Calculations on ordered Cd0.5Zn0.5S0.5Se0.5 (space group R3m, no. 160) with PET-OMAD-S+D3(BJ) (machine-learned potential) yield an E_form of -0.64 eV atom⁻¹.
With LAK, we obtain for Ti2GeO6 (space group C2, no. 5) (remark: doubtful: it includes the strain energy of another functional's geometry) a mixing enthalpy with respect to P3221 TiO2 and P3221 GeO2 of -3.390 meV per atom.
Calculations on a Te substitutional on As (Te_As) in Al3PAs2 (space group Imm2, no. 44) (1/10 substitution) with LDA (remark: doubtful: it includes the strain energy of another functional's geometry) yield a substitution energy of 1.05 eV.
With PBE, we obtain for the (110) surface of WMo (space group P4/mmm) (4.5 Å film) an average DOS within approximately ±0.2 eV of the Fermi level of 0.969 states/eV per atom.